Computed values

formula, space group, case, functional, remark, "d_min(Fe–X) in bulk, X = any neighboring atom, charge state +1 [Å]", "Lowdin charge of Fe, bulk defect in charge state +1 [e]", "m_Hirshfeld(Fe) in the bulk, q = +1 [Bohr magnetons]"
Si, Fd-3m, "interstitial Fe at the Frank partial of interstitial type, Burgers vector 1/3⟨111⟩, line along ⟨110⟩, fault plane (111), core structure: 5/7 ring, with every atom fourfold, one defect per 15.4 Å of line", r2SCAN, an electronic state is unsure, 2.41, 0.77, 2.46